Calculated properties

Within DFT-r2SCAN, NiCu5Al2 [Pbam, no. 55] is found to have a mean Bader charge on nickel atoms of -0.91 e, a mean Bader charge on copper atoms of -0.50 e and a mean Bader charge on aluminum atoms of 1.70 e.
C8H24O12Si8 [R-3, no. 148] was studied in r2SCAN+rVV10, where its mean Bader charge on hydrogen atoms equals 0.04 e, its mean Bader charge on silicon atoms equals 3.26 e, its mean Bader charge on carbon atoms equals -0.83 e and its mean Bader charge on oxygen atoms equals -1.70 e.
Within DFT-r2SCAN, LaRh4B [P6/mmm, no. 191] is found to have a mean Bader charge on lanthanum atoms of 1.59 e, a mean Bader charge on rhodium atoms of -0.39 e and a mean Bader charge on boron atoms of -0.01 e.
Na2ScPuO6 [R-3, no. 148] was studied in r2SCAN+U, where its mean Bader charge on sodium atoms equals 0.89 e, its mean Bader charge on scandium atoms equals 2.13 e, its mean Bader charge on plutonium atoms equals 2.78 e and its mean Bader charge on oxygen atoms equals -1.11 e.
beta-Nb2N was studied in DFT-r2SCAN, where its mean Bader charge on niobium atoms equals 0.89 e and its mean Bader charge on nitrogen atoms equals -1.77 e.
Within r2SCAN+rVV10, C18H24N2O4 [P-1, no. 2] is found to have a mean Bader charge on carbon atoms of 0.30 e, a mean Bader charge on hydrogen atoms of 0.10 e, a mean Bader charge on oxygen atoms of -1.25 e and a mean Bader charge on nitrogen atoms of -1.35 e.
BaZnGe [P-6m2] was studied in DFT-r2SCAN, where its mean Bader charge on barium atoms equals 1.26 e, its mean Bader charge on zinc atoms equals -0.11 e and its mean Bader charge on germanium atoms equals -1.14 e.
Sr5Sn2 [C2/c, no. 15] was studied in DFT-r2SCAN, where its mean Bader charge on tin atoms equals -2.62 e.
Sc3Pd4Al [I4/mmm, no. 139] was studied in DFT-r2SCAN, where its mean Bader charge on scandium atoms equals 1.62 e, its mean Bader charge on palladium atoms equals -1.51 e and its mean Bader charge on aluminum atoms equals 1.19 e.
Within DFT-r2SCAN, Zr5Ge3Si [P63/mcm, no. 193] is found to have a mean Bader charge on zirconium atoms of 1.24 e, a mean Bader charge on germanium atoms of -1.63 e and a mean Bader charge on silicon atoms of -1.31 e.
Within r2SCAN+rVV10, C9H3BrOS2 [P-1] is found to have a mean Bader charge on carbon atoms of 0.02 e, a mean Bader charge on hydrogen atoms of 0.14 e, a mean Bader charge on oxygen atoms of -1.20 e, a mean Bader charge on sulfur atoms of 0.34 e and a mean Bader charge on bromine atoms of -0.04 e.
Within r2SCAN+rVV10, ScTe3 [P21/m] is found to have a mean Bader charge on scandium atoms of 1.62 e and a mean Bader charge on tellurium atoms of -0.54 e.